We ran r2SCAN ΔSCF on r2SCAN+rVV10 geometries on a surface Hf atom (bonded to 6 O and H; 1.9 Å below the adsorbate-free surface's top heavy atom; one of 2 alike) beside reacted B2H6 (rearranged) on hydroxylated monoclinic HfO2(-111), with 2.3 terminal OH and 2.3 bridging OH per nm² (coverage 0.76 per nm²) (remark: its lab check passed, but had no case like this; other products may be lower; less sure for a transition metal in a compound) and found that its core-level Hf 4f7/2 binding-energy shift (relative to the substrate's own line) is 0.08 eV, its initial-state part of the Hf 4f7/2 shift (relative to the substrate's own line) is 0.03 eV and its final-state (screening) part of the Hf 4f7/2 shift (relative to the substrate's own line) is 0.05 eV.
We ran HSE06-D3(BJ)//r2SCAN+rVV10 on the reaction GaCH3(g) + NH2* → NH(GaH(CH3))* (insertion in a surface bond) at a surface Ga atom on GaN(0001) with H background coverage around the reaction site (75% H coverage of the top-layer atoms, H bonded to a neighbouring Ga, lateral cell area 1.05 nm²) (remark: not checked against measurements; a higher saddle may lie on the way; the surface rearranged as it relaxed) and found that its activation barrier (from the adsorbed state) is 2.64 eV, its transition-state energy (relative to the separated reactants) is -0.47 eV and its reverse barrier is 1.70 eV.
We ran HSE06 (partly with r2SCAN force constants) + T-matrix and Boltzmann transport on a P atom occupying an O lattice site in GaInO4Zn (R3m, rhombohedral) (ordered model, off-center P at the O site with 3 Ga and 1 Zn neighbors, q = +1, defect density 1e20 cm⁻³, without phonon-carrier scattering) (remark: the same calculation in r2SCAN missed its lab check on dopants that give free carriers; the defect's scattering is probably a little low; the real, disordered material conducts heat much less well) and found that its lattice thermal conductivity at 300 K (perpendicular to c) is 19.9 W/(m K) and its lattice thermal conductivity at 300 K (along c) is 15.7 W/(m K).
When the ZrCl2(OCH2CF3) + Cl⁺ + 2e⁻ channel in the electron ionization of gas-phase ZrCl3(OCH2CF3) is calculated with B2GP-PLYP-D3(BJ)//ωB97X-D3(BJ) (remark: not checked against measurements), the thermochemical threshold energy at 0 K is 17.89 eV.
When the etch step H2O2(g) → H2O (near the surface, with no covalent bond to it) + O (on a further Si and a further H), with the surface's Si-H parted (the first reaction of H2O2 near the Si-Si back bond of (*Si)Si(OH)3; once the site has reacted with 2 H2O) on Si(111):H (1 H per top Si) (in-plane cell area of 1.15 nm²) is calculated with rev-vdW-DF2//r2SCAN+rVV10 (remark: not checked against measurements), the adsorption energy before reaction (negative if bound) is -0.59 eV and the reaction energy (from the separated reactants to the product) is -4.66 eV.
We ran DFT-r2SCAN on Si substituting for Mo at the coincidence interface of tetragonal MoSi2(110) with N-terminated TiN(111) (Γ = 1/0.71 nm⁻² (antisite atoms), 4:9 surface-cell registry, azimuthal rotation 0.1°, TiN strained 0.9% and 0.6%) (remark: this method missed its lab check; an idealized interface, with no sites tried inside the TiN; the fracture surfaces are metastable) and found that its Rice-Wang change in the work of separation per antisite atom (negative if embrittling) (antisite atom on the MoSi2 fracture surface) is -1.78 eV and its change in the work of separation per area (antisite atom on the MoSi2 fracture surface) is -0.40 J/m².
We ran PBEsol ΔSCF on r2SCAN+rVV10 geometries on a C atom (in C3H5O2; bonded to 2 H and 2 C) of reacted EtCOOH (split into C3H5O2 (on Al) and H (on O)) on clean (0001)-oriented α-Al2O3 surface (adsorbate coverage of 0.73 per nm²) (remark: not checked against measurements; other products may be lower) and found that its core-level C 1s binding-energy shift (relative to C bonded to 2 H and 2 C in gaseous EtCOOH) is -0.86 eV.
We ran PBEsol on HSE06 geometries on a vacant Sr site in tetragonal O3SrTi (charge -1, spin 1/2, about C1 symmetry, nucleus: Ti with 6 O at 1.85 to 2.08 Å, 2.08 Å from the atom with the most spin, mean of 2 alike) (remark: this charge is never the stable one; some of the distortion may be the host's own) and found that its isotropic ⁴⁷Ti hyperfine coupling a is 2.05 MHz, its axial ⁴⁷Ti hyperfine coupling b (A∥ = a + 2b) is -0.10 MHz, its quadrupole coupling eQVzz/h of ⁴⁷Ti is 7.60 MHz and its net spin on the atom (in its Voronoi cell) is -0.020 electrons.
We ran transition-state theory on rev-vdW-DF2//r2SCAN+rVV10 on MoO2Cl2 adsorbed on a full inhibitor layer of pivalic acid (bound by tBuCOOH + NH2* → C5H9O2* + NH3; 3.4 per nm²), less one molecule per cell, on a-Si3N4 with 4.3 NH2/nm² and 4.3 NH/nm² (supercell area of 1.16 nm²) (remark: not checked against measurements; one patch of a glass that a learned potential made; the slab has a lower form; with estimated vibrations) and found that its Arrhenius activation energy of molecular desorption (400 °C) is 0.81 eV, its log10 of the rate constant of molecular desorption in s⁻¹ (250 °C) is 11.1 and its log10 of the rate constant of molecular desorption in s⁻¹ (400 °C) is 12.9.
We ran r2SCAN-D4/SMD//B3LYP-D4 with 12 explicit outer waters on the reaction [Cu(H2O)4]⁺ ⇌ [Cu(OH)(H2O)] + 2 H2O + H⁺ in aqueous solution (remark: the same calculation in ωB97M-V/SMD missed its lab check; the method's mean absolute error on like measurements is 2.6 log units) and found that its pKa at 25 °C is 3.7.
We ran ωB97M-V//ωB97X-D3(BJ) on the gas-phase dissociative ionization e⁻ + Ni(MeCp) → Ni⁺ + MeCp + 2 e⁻ (remark: not checked against measurements; unsure, as CCSD(T) disagrees) and found that its thermochemical threshold energy at 0 K is 10.29 eV.
When the reaction CH2OH* → HCHO* + H* on Ru(10-11) is calculated with harmonic transition-state theory on optB88-vdW//rev-vdW-DF2 (remark: the same calculation in rev-vdW-DF2 missed its lab check on barriers), the log10 of the forward rate constant in s⁻¹ (200 °C) is 8.3, the log10 of the forward rate constant in s⁻¹ (300 °C) is 9.1, the log10 of the forward rate constant in s⁻¹ (400 °C) is 9.8 and the log10 of the backward rate constant in s⁻¹ (300 °C, per site at unit coverages) is 1.1.